Computed values

Crystal; Symmetry; System; Method; Remark; Electron affinity at the semilocal level [eV]; E_vac − E_VBM (semilocal DFT) [eV]
monoclinic BiSb₃S₆(10-1) surface; P2₁/m, #11; -; r²SCAN+rVV10; -; 4.06; 4.94
CaFeO2; P-421m; (110) surface; r2SCAN; about 2.1 eV less on a face of like energy; 3.83; 4.90
RbSrCl3; R-3; (0001) surface; r2SCAN; -; 0.74; 6.67
cubic pyrochlore Sc₂Ge₂O₇(100) surface; -; -; r²SCAN+rVV10; a learned potential puts a cut that couldn't be used 0.37 J/m² lower; 3.56; 7.83
Sb(BF4)F4; Cmcm; (010) surface; r²SCAN+rVV10; -; 5.42; 10.90
orthorhombic BaPbTi₂O₆(010) surface; Amm2, #38; -; r2SCAN; a learned potential puts a cut that couldn't be used 0.17 J/m² lower; 3.40; 5.67
tetragonal InAlSb₂(100) surface; P-4m2, #115; -; r2SCAN; -; 3.88; 4.85
monoclinic TbCl₂F(100) surface; C2/c, #15; -; r²SCAN+rVV10; 4f levels left out; 2.97; 8.32
tetragonal Cs₄TlBr₆(101) surface; P4/mnc, #128; -; r²SCAN+rVV10; the crystal distorts in a learned potential; 4.42; 4.60
chalcopyrite CuInTe₂(110) surface; -; -; r²SCAN+rVV10; -; 4.31; 4.78
KBaNbS4; Pnma; (001) surface; r²SCAN+rVV10; about 0.5 eV more on a face of like energy; 2.60; 4.98
trigonal Mg₂Al₂Po₅(0001) surface; P-3m1, #164; -; r²SCAN+rVV10; -; 4.10; 4.23